## Na2MgSiSe4 (I-42m)
RPA@r2SCAN results
formation energy: -1.15 eV/atom

## Zr2GeTiO8 (I-4)
N12 results
formation energy: -2.91 eV/atom

## ZnGa2S2Te2 (C2)
PBEsol results
formation energy: -0.50 eV/atom

## Al4SeS3H4 (P1)
optB88-vdW results
remark: doubtful: the cell isn't fully relaxed
formation energy: -0.73 eV/atom